Simulation summary

When an O vacancy with one H 3.6 Å away (charge 0; as H on metal; the missing O was bonded to 1 Ga and 3 Zn; the metals nearest to the vacant site are Zn at 1.4 Å, Ga at 1.8 Å, Ga at 3.2 Å, Zn at 3.4 Å and Ga at 3.6 Å) in amorphous In-Ga-Zn oxide (In:Ga:Zn = 1:3:2) is calculated with LAK on r²SCAN geometries (remark: not checked against measurements; a learned potential made the glass; this form is never the stable one in HSE06), the standard deviation of the whole ESR pattern from In, Ga and H hyperfine splittings is 63.6 mT, the standard deviation of the whole ESR pattern from In, Ga and H hyperfine splittings (without the nucleus that adds most) is 3.8 mT and the participation ratio of the spin (as a share of a cell of about 170 atoms) is 0.039.

We ran r2SCAN meta-GGA on an O vacancy holding one H (charge 0; as H on metal; the missing O was bonded to 2 In and 2 Zn; nearest metals Zn at 1.9 Å, In at 2.3 Å, In at 2.3 Å, Zn at 2.5 Å and Zn at 3.1 Å) in a-In–Ga–Zn–O with cation ratio In:Ga:Zn = 3:1:1 (remark: not checked against measurements; a learned potential made the glass; it may ionize in a larger cell; this form is never the stable one in HSE06) and found that its standard deviation of the whole ESR pattern from In, Ga and H hyperfine splittings is 463.1 mT, its standard deviation of the whole ESR pattern from In, Ga and H hyperfine splittings (without the nucleus that adds most) is 27.6 mT and its participation ratio of the spin (as a share of a cell of about 170 atoms) is 0.047.

When an O vacancy with one H 3.9 Å away (charge 0; as H on metal; the missing O was bonded to 1 In and 3 Zn; the metals nearest to the vacant site are In at 1.9 Å, Zn at 1.9 Å, In at 2.4 Å, In at 2.6 Å and Zn at 3.2 Å) in amorphous In-Zn oxide (In:Zn = 1:2) is calculated with LAK on r²SCAN geometries (remark: not checked against measurements; a learned potential made the glass; it may ionize in a larger cell; this form is never the stable one in HSE06), the standard deviation of the whole ESR pattern from In, Ga and H hyperfine splittings is 178.5 mT, the standard deviation of the whole ESR pattern from In, Ga and H hyperfine splittings (without the nucleus that adds most) is 5.3 mT and the participation ratio of the spin (as a share of a cell of about 160 atoms) is 0.072.

We ran LAK on r²SCAN geometries on an O vacancy holding one H (charge 0; as H on metal; the missing O was bonded to 1 In, 1 Ga and 1 Zn; nearest metals Ga at 2.0 Å, In at 2.1 Å, Zn at 2.5 Å, Zn at 3.3 Å and Zn at 3.7 Å) in a-In–Ga–Zn–O with cation ratio In:Ga:Zn = 5:1:6 (remark: not checked against measurements; a learned potential made the glass; it may ionize in a larger cell; this form is never the stable one in HSE06) and found that its standard deviation of the whole ESR pattern from In, Ga and H hyperfine splittings is 559.8 mT, its standard deviation of the whole ESR pattern from In, Ga and H hyperfine splittings (without the nucleus that adds most) is 10.7 mT and its participation ratio of the spin (as a share of a cell of about 160 atoms) is 0.036.

When an O vacancy holding one H (charge 0; as H on metal; the missing O was bonded to 3 In and 1 Ga; nearest metals Ga at 1.7 Å, In at 2.2 Å, In at 2.7 Å, In at 2.8 Å and Ga at 3.5 Å) in amorphous In-Ga-O with In:Ga = 1:1 is calculated with HSE06 on r²SCAN geometries (remark: not checked against measurements; a learned potential made the glass; this form is never the stable one in HSE06), the standard deviation of the whole ESR pattern from In, Ga and H hyperfine splittings is 119.5 mT, the standard deviation of the whole ESR pattern from In, Ga and H hyperfine splittings (without the nucleus that adds most) is 80.8 mT and the participation ratio of the spin (as a share of a cell of about 180 atoms) is 0.034.

We ran LAK on r²SCAN geometries on an O vacancy holding one H (charge 0; as H on metal; the missing O was bonded to 4 In; nearest metals In at 1.9 Å, In at 2.0 Å, In at 2.5 Å, In at 2.9 Å and In at 4.1 Å) in a-In–Ga–Zn–O with cation ratio In:Ga:Zn = 10:1:1 (remark: not checked against measurements; a learned potential made the glass; it may ionize in a larger cell; this form is never the stable one in HSE06) and found that its standard deviation of the whole ESR pattern from In, Ga and H hyperfine splittings is 262.3 mT, its standard deviation of the whole ESR pattern from In, Ga and H hyperfine splittings (without the nucleus that adds most) is 183.5 mT and its participation ratio of the spin (as a share of a cell of about 180 atoms) is 0.058.

When an O vacancy holding one H (charge 0; as H on metal; the missing O was bonded to 1 Ga and 3 Zn; nearest metals Ga at 2.0 Å, Zn at 2.0 Å, Zn at 2.5 Å, Zn at 2.5 Å and Zn at 2.8 Å) in amorphous Ga-Zn-O with Ga:Zn = 1:2 is calculated with HSE06 on r²SCAN geometries (remark: not checked against measurements; a learned potential made the glass; this form is never the stable one in HSE06), the standard deviation of the whole ESR pattern from In, Ga and H hyperfine splittings is 1.7 mT, the standard deviation of the whole ESR pattern from In, Ga and H hyperfine splittings (without the nucleus that adds most) is 0.8 mT and the participation ratio of the spin (as a share of a cell of about 160 atoms) is 0.036.

We ran HSE06 on r²SCAN geometries on an O vacancy holding one H (charge 0; as H on metal; the missing O was bonded to 1 In, 1 Ga and 2 Zn; nearest metals Zn at 1.8 Å, Ga at 1.9 Å, Zn at 2.1 Å, In at 2.6 Å and Zn at 3.3 Å) in a-In–Ga–Zn–O with cation ratio In:Ga:Zn = 4:2:3 (remark: not checked against measurements; a learned potential made the glass; it may ionize in a larger cell; this form is never the stable one in HSE06) and found that its standard deviation of the whole ESR pattern from In, Ga and H hyperfine splittings is 106.4 mT, its standard deviation of the whole ESR pattern from In, Ga and H hyperfine splittings (without the nucleus that adds most) is 40.2 mT and its participation ratio of the spin (as a share of a cell of about 170 atoms) is 0.039.